First-principles data

r2SCAN run on radium barium iridium oxide (Ra2BaIrO6) (R-3), species: H2O finished: energy release (−ΔE) on reactive uptake of H2O = 1.23 eV per molecule, relative mass taken up as H2O in the first step = 2.1 %